Simulation summary

r²SCAN run on La3Ni2Ga2 (Pbcm) finished: crystallographic density Dx = 7.14 g/cm^3, energy relative to competing phases = 9 meV atom⁻¹, E_coh = 4.36 eV atom⁻¹, density of states at the Fermi level = 0.66 per eV per atom
r²SCAN run on Fe₅Ni (Cmmm) finished: highest magnetic moment on any atom = 3.03 μ_B, magnetization = 2.44 T, abs((N_↑ − N_↓)/(N_↑ + N_↓)) at EF = 48 %, min(E_non-FM) − EFM = 101 meV per magnetic atom
r2SCANh run on O₁₆S₁₆SnZn₃₁ (C2) finished: V/N = 15.4 Å3/atom
r2SCAN+rVV10 run on NbNiOs (P6₃/mmc) finished: V/N = 13.8 Å3/atom